LaAg2Al2(100) (space group P4/nmm, #129), t_film = 13.2 Å by HSE -> computed band gap Eg 0.00 eV
Sc2PbHfO6 (space group R3), Mg substituting for Sc (site 2 of 2), 1 in 8 by r²SCAN -> substitutional energy 4.07 eV
InSe (space group Pmmn, #59) by MGGAC -> DOS within ~0.4 eV of EF 0.108 states/eV per atom
Ti4RhAg(110) (space group P4/mmm, #123), t_film = 4.2 Å by HISS -> work function Φ 4.02 eV
Ag2ZnSiS4 (space group Pc, #7), Sb substitutional on Si, 1-in-4 replacement by PBEsol+U -> M_tot per cell 0.924 Bohr magnetons, largest atomic spin magnetic moment 0.143 Bohr magnetons
ordered Zr0.75Ti0.25S2, P substitutional on S (next to 1 Ti and 2 Zr) in a sheet, 1-in-24 replacement by PET-OMAD-S (machine-learned potential) -> substitutional energy 2.40 eV
Ba2MgS2I2 (space group I4/mmm, #139) by HSE -> ΔHf -2.01 eV per atom
SnPt3S8, two-dimensional crystal by r²SCAN -> electron affinity 4.77 eV
Ga6P4AsSb (space group P3m1, #156) by HSE -> computed maximum gap around the Fermi energy 0.600 eV, computed energy separation between the highest filled and lowest empty states 0.600 eV
ordered PdSe0.5S1.5 (space group P21, #4), Te substitutional on Se, 1-in-4 replacement by r²SCAN (remark: doubtful: it includes the strain energy of another functional's geometry) -> substitutional energy 0.20 eV
LiIO3 (space group P63), (10-10) surface, 4.7 Å film by vdW-DF-C09 -> electron affinity 1.87 eV
SrPt4B (space group P6/mmm, #191), neutral Pt vacancy (6-fold site), 36-atom supercell, referenced to the pure elements by r²SCAN -> formation energy 0.72 eV
CoPtCu4 (space group P-3m1, #164) by GGA-PBEsol -> ΔHf 0.04 eV per atom
SrCuMnTe3(010) (space group P21/m, #11), t_film = 4.1 Å by r²SCAN -> total magnetic moment per atom 0.67 μB/atom
ordered Cs0.5Rb0.5HBrCl (space group C2, #5) by SCAN+rVV10 -> ΔHf -1.41 eV per atom
IrCoNi2Al4 (space group R-3m), neutral Ni-on-Ir antisite, 32-atom cell, from the pure elements by GGA-PBEsol -> formation energy 0.39 eV
TiMo3Te8 (space group P-6m2), neutral Mo vacancy (site 2 of 2), 36-atom cell by rVV10 -> DOS within ~0.4 eV of EF 0.600 states/eV per atom
Sc5SeS5 (space group P-1), (010) surface, 10.9 Å film by r2SCAN+SOC -> work function Φ 3.40 eV
Ni2Cu3Al3(10-10) (space group P-62m, #189), t_film = 5.6 Å by HSEsol (remark: doubtful: it includes the strain energy of another functional's geometry) -> surface energy γ 2.19 J/m^2
Sc3InAl2N6 (space group Pmmm, #47), neutral N self-interstitial, 48 atoms per supercell by GGA-PBEsol -> M_tot per cell 1 Bohr magnetons, largest atomic spin magnetic moment 0.175 Bohr magnetons
Sr2SnO4 (space group Cmce, #64), As substitutional on O (4-fold site), 1-in-16 replacement by r²SCAN -> M_tot per cell 1 Bohr magnetons, largest atomic spin magnetic moment 0.263 Bohr magnetons
LaScGa6 (space group P4/mmm, #123), neutral N interstitial, 32 atoms per supercell by r²SCAN -> DOS within ~0.4 eV of EF 0.415 states/eV per atom
InGa2N3 (space group Pmn21, #31), Pb substitutional on In, 1-in-4 replacement by RS-DDH (remark: doubtful) -> M_tot per cell 0.500 Bohr magnetons, largest atomic spin magnetic moment 0.097 Bohr magnetons
HfZrCSb (space group P-3m1, #164) by HSE -> DOS within ~0.2 eV of EF 0.408 states/eV per atom
ordered HgS0.25Se0.75 (space group Amm2, #38) by Stillinger-Weber (force field) -> bulk modulus B 55 GPa
Cd3ZnS3Te (space group P1), Sb substituting for Cd (site 2 of 6), 1 in 12 by r²SCAN -> M_tot per cell 1 Bohr magnetons, largest atomic spin magnetic moment 0.315 Bohr magnetons
ordered Sc0.75Al0.25N (space group P2/m, #10), neutral N vacancy (site 5 of 6), 32-atom supercell, referenced to the pure elements by GGA-PBEsol -> formation energy 4.02 eV
Zr4C3P(11-20) (space group R-3m, #166), t_film = 6.7 Å by r²SCAN -> surface energy γ 2.68 J/m^2
LaCuO3 (space group P21/c, #14), neutral O vacancy (site 3 of 3), 40-atom supercell, referenced to the pure elements by GGA-PBEsol -> formation energy 1.37 eV
chalcopyrite ZnSnN2 (space group I-42d, #122), P substitutional on N, 1-in-16 replacement by HSE (remark: doubtful: it includes the strain energy of another functional's geometry) -> substitutional energy 0.79 eV
La3FeGa3Ge2(10-10) (space group P-62m, #189), t_film = 6.2 Å by N12 (remark: doubtful: it includes the strain energy of another functional's geometry) -> surface energy γ 1.05 J/m^2
ordered In0.875Al0.125Sb (space group P1, #1), neutral Sb vacancy (site 4 of 8), 32-atom supercell, referenced to the pure elements by r²SCAN (remark: doubtful) -> formation energy 2.97 eV